First-principles data

[PBE] KNi2Se3 [R-3m, No. 166]: density = 4.56 g/cm³, energy relative to competing phases = 5 meV atom⁻¹, cohesion energy = 3.58 eV/atom
[PBE] Ag2Mn3O8 [C2/m, No. 12]: density = 5.58 g/cm³, energy relative to competing phases = 52 meV atom⁻¹, cohesion energy = 4.39 eV/atom, density of states at the Fermi level = 0.27 per eV per atom
[PBEsol] CsBaPaO4 [I4mm, No. 107]: E_form = -3.0 eV/atom
[r2SCAN+rVV10] TlS [Immm]: E_form = -0.2 eV/atom; vs expt.: TlS (I4/mcm): formation enthalpy = -52.72 kJ/mol, or -0.2732 eV/atom (298 K)